Calculated properties

Sr2Rh3Sn (R-3m) by WC => DOS near E_F (about ±0.2 eV) 0.596 states/eV per atom
Cu3AgIn (Cm), at 5 GPa by GGA-PBEsol => DOS near E_F (about ±0.2 eV) 0.274 states/eV per atom
Ti2Mo2CN (Imm2) by DFT-LDA => DOS near E_F (about ±0.2 eV) 0.727 states/eV per atom
Y4AsTe3 (Cmmm) by vdW-DF-C09 => DOS near E_F (about ±0.2 eV) 0.413 states/eV per atom
Mg2Ga (P63/mmc) by PBEsol+D3 => DOS near E_F (about ±0.2 eV) 0.365 states/eV per atom
PtNi5 (P4/mmm) by GGA-PBEsol => DOS near E_F (about ±0.2 eV) 1.663 states/eV per atom, spin polarization P close to the Fermi level -74.41 %, maximum site-projected spin moment 0.698 μ_B
SrCu (R-3m) by MN12-L => DOS near E_F (about ±0.2 eV) 0.636 states/eV per atom, mean Fermi speed 4.285 10⁵ m/s
rock salt TiN, -2.4% isotropic strain within the (111) plane by HISS => DOS near E_F (about ±0.2 eV) 0.294 states/eV per atom, mean Fermi speed 9.872 10⁵ m/s, strain energy per atom 23.45 meV/atom, direction-averaged in-plane stress σ_ip (positive for tension) -17.32 GPa
TiFe2Sn (Fm-3m), using the TiRu2Sn cell parameters by r²SCAN+SOC (remark: doubtful) => DOS near E_F (about ±0.2 eV) 1.130 states/eV per atom, maximum site-projected spin moment 2.598 μ_B, largest orbital moment magnitude on any atom 0.101 μ_B
InSn (P4/mmm), uniaxial strain ∥ [100]: -1% by DFT-LDA => DOS near E_F (about ±0.2 eV) 0.500 states/eV per atom, mean Fermi speed 11.19 10⁵ m/s
AuNi2Zn (I-4m2) by HISS => DOS near E_F (about ±0.2 eV) 0.374 states/eV per atom, mean Fermi speed 6.673 10⁵ m/s
RuPt3 (P4/mmm) by r²SCAN+SOC => DOS near E_F (about ±0.2 eV) 1.185 states/eV per atom, mean Fermi speed 3.546 10⁵ m/s